Simulation summary

## Hf2PdSi2 (C2/m), (010) surface, 7.8 Å film
HSE06 results
electron work function: 4.3 eV

## iron gold antimonide FeAuSb4 (P21/c), (010) slab, slab thickness = 9.6 Å
GGA-PBEsol results
electron work function: 4.4 eV

## Al2InNiIr2Ti3 (Amm2), (010) slab, slab thickness = 18.7 Å
TASK results
electron work function: 3.9 eV

## nickel(II) telluride (R3m), (11-20) slab, slab thickness = 5.2 Å
HSE06 results
electron work function: 4.9 eV

## CaPtZnAl2 (I4mm), (100) surface, 8.2 Å film
GGA-PBEsol results
electron work function: 3.9 eV

## intermetallic V3Ru (Cmcm), (001) slab, slab thickness = 6.3 Å
vdW-DF3-opt1 results
electron work function: 4.9 eV

## Sc2Rh4ZnSn (R-3m), (10-10) surface, 3.8 Å film
r2SCAN+rVV10 results
electron work function: 4.0 eV

## intermetallic Ir2Co3Ag (P3m1), (11-20) slab, slab thickness = 5.3 Å
HSE06 results
electron work function: 4.5 eV